Computed values

DFT (r2SCAN) run on non-crystalline In–Ga–Zn oxide with [In]:[Ga]:[Zn] = 1:3:6, Zn atom (bonded to 4 O; 3.75 Å from the defect) at an O vacancy with one H 4.2 Å away (charge -1; as H on metal; the missing O was bonded to 1 Ga and 3 Zn; the metals nearest to the vacant site are Zn at 1.4 Å, Zn at 1.4 Å, Zn at 1.6 Å, Zn at 3.4 Å and Zn at 3.4 Å) (remark: such values missed their lab check; a learned potential made the glass; metals trap two of the electrons, and in HSE06 such forms are almost never as stable as charge +1) finished: quadrupole coupling C_Q of ⁶⁷Zn = 21.4 MHz, field-gradient asymmetry η = 0.09
DFT (r2SCAN) run on non-crystalline In–Ga–Zn oxide with [In]:[Ga]:[Zn] = 2:1:2, Zn atom (bonded to 5 O; 2.50 Å from the defect) at interstitial H (charge -1; as a hydroxyl; nearest metals Zn at 2.4 Å, Zn at 2.5 Å, In at 2.7 Å, In at 2.9 Å and In at 3.0 Å) (remark: such values missed their lab check; a learned potential made the glass; it may ionize in a larger cell; metals trap two of the electrons, and in HSE06 such forms are almost never as stable as charge +1; includes a lasting rearrangement of the glass) finished: quadrupole coupling C_Q of ⁶⁷Zn = 20.5 MHz, field-gradient asymmetry η = 0.54
DFT (r2SCAN) run on amorphous InZnO_x (In/Zn = 1/3), Zn atom (bonded to 4 O; 3.00 Å from the defect) at interstitial H (charge -1; as H on metal; nearest metals Zn at 1.6 Å, Zn at 1.7 Å, In at 3.0 Å, Zn at 3.0 Å and In at 3.1 Å) (remark: such values missed their lab check; a learned potential made the glass; the structure isn't a minimum in HSE06; usually not the lowest form at this charge) finished: quadrupole coupling C_Q of ⁶⁷Zn = 20.1 MHz, field-gradient asymmetry η = 0.86
DFT (r2SCAN) run on amorphous In-Zn oxide (In:Zn = 1:2), Zn atom (bonded to 5 O; to 4 O without the defect; 2.99 Å from the defect) at an O vacancy with one H 4.2 Å away (charge -1; as H on metal; the missing O was bonded to 2 In and 2 Zn; the metals nearest to the vacant site are In at 1.6 Å, Zn at 2.0 Å, Zn at 2.5 Å, In at 3.1 Å and Zn at 3.3 Å) (remark: such values missed their lab check; a learned potential made the glass; it may ionize in a larger cell; metals trap two of the electrons, and in HSE06 such forms are almost never as stable as charge +1) finished: quadrupole coupling C_Q of ⁶⁷Zn = 23.4 MHz, field-gradient asymmetry η = 0.11
LAK on r2SCAN geometries run on non-crystalline In–Ga–Zn oxide with [In]:[Ga]:[Zn] = 3:2:1, Zn atom (bonded to 4 O at 1.94 to 2.24 Å), defect-free, quenched sample 4 (remark: such values missed their lab check; a learned potential made the glass) finished: quadrupole coupling C_Q of ⁶⁷Zn = 18.2 MHz
LAK on r2SCAN geometries run on amorphous In-Ga-Zn oxide (In:Ga:Zn = 1:2:1), Zn atom (bonded to 5 O at 1.93 to 2.18 Å), defect-free, quenched sample 8 (remark: such values missed their lab check; a learned potential made the glass) finished: quadrupole coupling C_Q of ⁶⁷Zn = -17.6 MHz
HSE06 on r2SCAN geometries run on amorphous GaZnO_x (Ga/Zn = 1/5), Zn atom (with a share of the trapped electrons; neighbours O at 2.02, 2.02 and 2.07 Å; nearest metal Ga at 2.44 Å; 1.59 Å from the defect) at an O vacancy (charge 0; the missing O was bonded to 1 Ga and 3 Zn; nearest metals Ga at 1.5 Å, Zn at 1.6 Å, Zn at 2.7 Å, Zn at 2.8 Å and Zn at 3.1 Å) (remark: such values missed their lab check; a learned potential made the glass) finished: quadrupole coupling C_Q of ⁶⁷Zn = -18.7 MHz, field-gradient asymmetry η = 0.37
LAK on r2SCAN geometries run on amorphous InZnO_x (In/Zn = 1/5), Zn atom (bonded to 4 O at 1.93 to 2.20 Å), defect-free, quenched sample 5 (remark: such values missed their lab check; a learned potential made the glass; the sign means little, as η is near 1) finished: quadrupole coupling C_Q of ⁶⁷Zn = 28.3 MHz
LAK on r2SCAN geometries run on amorphous GaZnO_x (Ga/Zn = 1/1), Zn atom (bonded to 4 O at 1.91 to 2.06 Å), defect-free, quenched sample 5 (remark: such values missed their lab check; a learned potential made the glass; the sign means little, as η is near 1) finished: quadrupole coupling C_Q of ⁶⁷Zn = 14.9 MHz
DFT (r2SCAN) run on amorphous GaZnO_x (Ga/Zn = 1/2), Zn atom (with a share of the trapped electrons; neighbours O at 1.94, 2.11 and 2.26 Å; nearest metal Zn at 2.37 Å; 3.62 Å from the defect) at interstitial H (charge -1; as a hydroxyl; nearest metals Ga at 2.3 Å, Zn at 2.4 Å, Ga at 2.6 Å, Ga at 2.7 Å and Zn at 2.8 Å) (remark: such values missed their lab check; a learned potential made the glass; it may ionize in a larger cell; metals trap two of the electrons, and in HSE06 such forms are almost never as stable as charge +1) finished: quadrupole coupling C_Q of ⁶⁷Zn = -20.5 MHz, field-gradient asymmetry η = 0.66
HSE06 on r2SCAN geometries run on amorphous InZnO_x (In/Zn = 1/1), Zn atom (bonded to 4 O; 3.55 Å from the defect) at an O vacancy holding one H (charge -1; as H on metal; the missing O was bonded to 1 In and 3 Zn; nearest metals Zn at 2.2 Å, Zn at 2.2 Å, Zn at 2.2 Å, In at 2.3 Å and Zn at 2.7 Å) (remark: such values missed their lab check; a learned potential made the glass; it may ionize in a larger cell; metals trap two of the electrons, and in HSE06 such forms are almost never as stable as charge +1) finished: quadrupole coupling C_Q of ⁶⁷Zn = -32.9 MHz
DFT (r2SCAN) run on amorphous InZnO_x (In/Zn = 2/1), Zn atom (bonded to 4 O; 3.32 Å from the defect) at an O vacancy holding one H (charge -1; as H on metal; the missing O was bonded to 3 In; nearest metals In at 1.7 Å, In at 1.9 Å, In at 2.2 Å, In at 3.3 Å and In at 3.7 Å) (remark: such values missed their lab check; a learned potential made the glass; it may ionize in a larger cell; metals trap two of the electrons, and in HSE06 such forms are almost never as stable as charge +1) finished: quadrupole coupling C_Q of ⁶⁷Zn = 20.2 MHz, field-gradient asymmetry η = 0.76
HSE06 on r2SCAN geometries run on non-crystalline In–Ga–Zn oxide with [In]:[Ga]:[Zn] = 1:1:4, Zn atom (bonded to 4 O; 3.15 Å from the defect) at an O vacancy holding one H (charge -1; as H on metal; the missing O was bonded to 2 Ga and 2 Zn; nearest metals Zn at 1.3 Å, Ga at 1.9 Å, Ga at 2.4 Å, Zn at 2.5 Å and Zn at 2.9 Å) (remark: such values missed their lab check; a learned potential made the glass; metals trap two of the electrons, and in HSE06 such forms are almost never as stable as charge +1) finished: quadrupole coupling C_Q of ⁶⁷Zn = 12.0 MHz
r2SCAN with semicore states run on amorphous Ga-Zn oxide (Ga:Zn = 5:1), Zn atom (bonded to 4 O at 1.91 to 2.03 Å), defect-free, quenched sample 5 (remark: such values missed their lab check; a learned potential made the glass) finished: quadrupole coupling C_Q of ⁶⁷Zn = -19.9 MHz
DFT (r2SCAN) run on amorphous InZnO_x (In/Zn = 5/1), Zn atom (bonded to 4 O; 2.74 Å from the defect) at an O vacancy holding two H (charge +2; as one H on metal and a hydroxyl; the missing O was bonded to 2 In and 1 Zn; nearest metals Zn at 1.9 Å, In at 2.3 Å, In at 2.5 Å, Zn at 2.7 Å and In at 3.4 Å) (remark: such values missed their lab check; a learned potential made the glass) finished: quadrupole coupling C_Q of ⁶⁷Zn = 16.9 MHz, field-gradient asymmetry η = 0.57
DFT (r2SCAN) run on non-crystalline In–Ga–Zn oxide with [In]:[Ga]:[Zn] = 3:1:1, Zn atom (bonded to 4 O; 3.70 Å from the defect) at interstitial H (charge -1; as a hydroxyl; nearest metals Zn at 2.6 Å, In at 2.9 Å, In at 2.9 Å, Ga at 3.0 Å and In at 3.1 Å) (remark: such values missed their lab check; a learned potential made the glass; it may ionize in a larger cell; metals trap two of the electrons, and in HSE06 such forms are almost never as stable as charge +1) finished: quadrupole coupling C_Q of ⁶⁷Zn = 26.2 MHz, field-gradient asymmetry η = 0.69